Computed values

| crystal | symmetry | system | theory | remark | result | experimental value |
|---|---|---|---|---|---|---|
| VW8 | I4/mmm, tetragonal | (100) facet, 4.7 Å film | MACE-MPA-0 (machine-learned potential) | - | surface energy γ 4.2 J/m² | - |
| Sr2PdAl | R3m, rhombohedral | neutral Al antisite on the Pd site (Al_Pd), 28-atom cell, from the pure elements | SOGGA11 | doubtful: it includes the strain energy of another functional's geometry | formation enthalpy 1.1 eV | - |
| Pb2SnS2Se | P-3m1 | (10-10) surface, 10.9 Å film | r²SCAN+rVV10 | - | IP 4.9 eV | - |
| SnO2 | Fd-3m, cubic | (001) facet, 8.9 Å film | DFT (PBEsol) | - | IP 6.4 eV | SnO2 (P42/mnm): ionisation energy 7.9 eV |
| Hg2MnTcF12 | C2/m, monoclinic | - | HSE06+D3(BJ) | - | maximum site-projected spin moment 2.907 Bohr magnetons | - |
| Mn10FeOs | P1, triclinic | - | SevenNet-l3i5 (machine-learned potential) | - | volume per atom 11 A^3/atom | - |
| Ba3SiO5 | I4/mcm, tetragonal | Re substitutional on Si (Re_Si), 1 in 4 | MACE-MPA-0 (machine-learned potential) | - | energy of substitution 6.3 eV | - |
| RuCoNi2 | R-3m, rhombohedral | (10-10) facet, 5.9 Å film | DFT (PBEsol) | - | average nearest-neighbor distance 2.418 Å; z_max − z_min of the slab's atomic positions 5.115 Å; minimum atomic pair distance r_min 2.347 Å | - |
| Ba4PdAg3 | Pmm2, orthorhombic | Au substitutional on Pd (Au_Pd), 1 in 4 | r2SCAN meta-GGA | - | lattice parameter a 4.625 Å; lattice parameter b 4.895 Å; lattice parameter c 12.40 Å; average nearest-neighbor distance at the 2-coordinate dopant site 3.011 Å; change in average atomic volume 0.620 % | - |
| Ti2WAl | P4/mmm, tetragonal | (110) facet, 9.1 Å film | DFT-LDA | - | average DOS within approximately ±0.2 eV of the Fermi level 1.018 states/eV per atom | - |
| TiVRuSn | F-43m | - | DFT (PBEsol) | - | lattice parameter a 6.288 Å | - |
| CaPd2Sn | Pmmn, orthorhombic | - | DFT-LDA | doubtful: it includes the strain energy of another functional's geometry | formation energy from the elements -0.7 eV/atom | - |
| Ca2RhIn8 | P4/mmm, tetragonal | neutral In vacancy defect (v_In) (site 2 of 3), 33-atom cell, from the pure elements | PET-MAD-S 1.6 (machine-learned potential) | - | formation enthalpy 1.0 eV | - |
| Sb2S3 | P21/c, monoclinic | - | HSE06+D3 | - | avg. interlayer spacing 5.040 Å | - |
| Ba2Au6Tl5In | Pm | - | DFT (PBEsol) | - | volume per atom 25 A^3/atom | - |
| Sb2Se3 | - | S substitutional on Se (S_Se) (site 1 of 2) in a sheet, 1 in 18 | DFT (PBEsol) | - | energy of substitution -0.1 eV | - |
| La2TiRh4Si3 | C222 | Zn substituting for Si (4-fold site), 1 in 9 | HSE06 hybrid DFT | - | average DOS within approximately ±0.4 eV of the Fermi level 0.496 states/eV per atom | - |
| BaMnAs2O8 | C2/m, monoclinic | (100) facet, 4.0 Å film | DFT (PBEsol) | not the ground state | IP 6.5 eV | - |
| CsBiSTe | R3m, rhombohedral | (11-20) facet, 13.0 Å film | HSE06 hybrid DFT | - | calculated direct gap E_g,dir 2.341 eV | - |
| HgSe | - | freestanding sheet | r²SCAN+rVV10 | - | IP 5.3 eV | - |
| Hg2Zn3Se2Te3 | R3m, rhombohedral | - | DFT (PBEsol) | - | c44 17.14 GPa; Poisson's ratio from the Hill-averaged bulk and shear moduli 0.328; aggregate compressional wave velocity V_P 3.387 km/s; transverse acoustic velocity v_T in polycrystalline form 1.713 km/s; Debye characteristic temperature from elastic data 187.8 K | - |
| ZnIn2SnO6 | R3, rhombohedral | neutral Zn antisite on the In site (Zn_In) (site 1 of 2), 40-atom cell | mBEEF | - | total magnetic moment per cell 1 Bohr magnetons; maximum site-projected spin moment 0.104 Bohr magnetons | - |
| Au4GeBi2 | P21/m, monoclinic | (110) facet, 9.0 Å film | r2SCAN meta-GGA | - | E_vac − E_F 4.2 eV | - |
| Mn2SnS6 | C2/m, monoclinic | - | rVV10 | - | lowest optical phonon frequency at Γ (imaginary shown as negative) 75.12 1/cm | - |